Calculated properties

## amorphous HfO2/monolayer WSe2 stack, Se vacancy (charge -2; 1.6 Å into the monolayer WSe2 from the interface; nearest its centre are W at 2.4 Å, W at 2.4 Å and W at 2.6 Å) in a stack
PBEsol on HSE06+D3(BJ) geometries results
remark: atoms' shifts narrowly missed their lab check; one small model of the interface
mean initial-state W 4f core-electron binding energy shift (ΔCEBE) induced by the defect on 2 atoms lying 2.4 Å from its centre: -0.90 eV
initial-state shift in the 4f binding energy of one tungsten atom caused by the defect centered 2.6 Å away: -1.14 eV
initial-state shift in the 3d binding energy of one selenium atom caused by the defect centered 3.1 Å away: -0.63 eV
initial-state shift in the 1s binding energy of one oxygen atom caused by the defect centered 3.1 Å away: -0.02 eV
initial-state Se 3d core-electron binding energy shift (ΔCEBE) induced by the defect on one atom lying 3.2 Å from its centre, the lower in value of 2 classes at that radius: -0.65 eV
initial-state contribution to the defect-induced Se 3d binding-energy shift ΔE_B, averaged over 3 atoms 3.2 Å from the defect center (algebraically higher of 2 distinct shifts at that distance): -0.56 eV